Computed values

With r2SCAN+D3(BJ), we obtain for ZrPtSSe3 in P3m1 (+0.75% biaxial strain in the (0001) plane) an energy relative to the unstrained cell of 1.344 meV/atom and a mean in-plane stress, positive in tension of 1.242 GPa.
Calculations on TaIr₂Cu in P4/mmm with SCAN yield a volume of 13.9 Å³/atom.
With rVV10, we obtain for t-selenium (under uniaxial strain of +3% in the [0001] direction) a lowest optical phonon at the zone centre (negative if imaginary) of 111.2 cm⁻¹, a mean lattice thermal conductivity at 300 K of 2.839 W/(m K), a lattice thermal conductivity across the c axis at 300 K of 1.671 W/(m K), a lattice thermal conductivity along the c axis at 300 K of 5.175 W/(m K) and a mean lattice thermal conductivity at 300 K with a single isotope of each element of 2.908 W/(m K). In the lab, unstrained Se (A8, P3121) shows a thermal conductivity of 4.52 W/(m K) (along c). In the lab, unstrained Se (P3121) shows a thermal conductivity of 2 W/(m K) (298 K). In the lab, unstrained Se (gray, P3121) shows a thermal conductivity of 1.31 W/(m K) (in the basal plane, 300 K).
With DFT-HSE06, we obtain for Pt2AgAu5 in I4/mmm a density of states within about 0.4 eV of the Fermi level of 0.286 states/eV per atom.
Calculations on Cd₂Zn₃Se₃Te₂ in R3m with DFT-HSE06 yield a calculated smallest direct gap of 0.927 eV.
With r2SCAN-L, we obtain for BaMgCu₂Al₂ in P3̄m1 a volume of 21.4 Å³/atom.
With PET-OMat-S (machine-learned potential), we obtain for Hf₃Ru₃BP₂ in P6̄2m a formation energy of -0.99 eV/atom.
With DFT-HSE06, we obtain for GaAl₃P₃As in Pmm2 a calculated band gap of 2.09 eV.